crystal, symmetry, case, theory, result
TiTaWRu (110), "P4mm, no. 99", 17.7 Å thick, r²SCAN, DOS near EF (about ±0.2 eV) 0.742 states/eV per atom
ordered In₀.₅Ga₁.₅NAs (112̄0), "R3m, no. 160", 3.6 Å thick, PBEsol, γ_surf 0.1 J/m^2
YNi2Ga, -, "(11-20) film, about 12 Å thick (on the ordered crystal's own axes)", HSE06, theoretical band-gap energy 0.0 eV
RbAg₃Te₂, "P3̄m1, no. 164", "neutral Ag-site vacancy, 36-atom supercell", HSE06, theoretical widest band gap in the vicinity of the Fermi level 1.384 eV; theoretical E_LUMO − E_HOMO 1.384 eV; total spin moment ms of the cell 1 μ_B; maximum atom-resolved spin moment 0.280 μ_B